Computed values

| formula | space group | case | method | remark | result |
|---|---|---|---|---|---|
| monoclinic W<sub>3</sub>Mo | P2/m | ε<sub>biax</sub> = -2.4% in the (100) plane | PBE | - | lattice constant a 2.817 Å; lattice constant b 4.376 Å; lattice constant c 5.137 Å; density 17.23 g/cm³; mean distance to the nearest neighbour 2.689 Å; shortest distance from W to its first shell of neighbours 2.688 Å |
| trigonal AgAuO<sub>2</sub> | P-3m1 | - | PBEsol | - | volume 13 Å³ per atom |
| tetragonal strontium hafnate | - | ε<sub>biax</sub> = -2.25% in the (001) plane | PBEsol | - | volume 13 Å³ per atom |
| monoclinic ScIn<sub>2</sub>AlN<sub>4</sub> | C2 | - | PET-OMat-S (machine-learned potential) | - | volume 12 Å³ per atom |
| tetragonal manganese niobate (MnNb<sub>2</sub>O<sub>6</sub>) | P4<sub>2</sub>/mnm | - | HSE06 | - | largest spin moment on one atom 4.485 μB |
| CsCl-type ZrRu | - | - | AM05 | - | calculated band gap 0.0 eV |
| orthorhombic AuAg<sub>9</sub>In<sub>2</sub> | Cmmm | under an applied pressure of 6 GPa | r²SCAN+rVV10 | - | density of states within about 0.4 eV of the Fermi level 0.271 states/eV per atom |
| rutile ferrous fluoride | - | uniaxial strain ε = +1% along [001] | r²SCAN0 | doubtful: the step to a band edge, which was taken from another method's bands, may not hold here | calculated band gap 4.7 eV |
| MnZnTe2 | P-4m2 | -0.75% biaxial strain in the (001) plane | PBEsol | - | magnetic moment 0.0 μB per atom |
| cubic Nb<sub>6</sub>CoCu | Pm-3 | uniaxial strain ε = -1.6% along [001] | r²SCAN | - | volume 16 Å³ per atom |
| orthorhombic BaSrZr<sub>2</sub>O<sub>6</sub> | Imm2 | under an applied pressure of 20 GPa | LDA | - | electron effective mass 0.62 electron masses |
| cubic SrTiO3 | Pm-3m | +2.4% biaxial strain in the (001) plane | SevenNet-l3i5 (machine-learned potential) | - | energy relative to the unstrained cell 13.91 meV/atom; mean in-plane stress, positive in tension 7.291 GPa |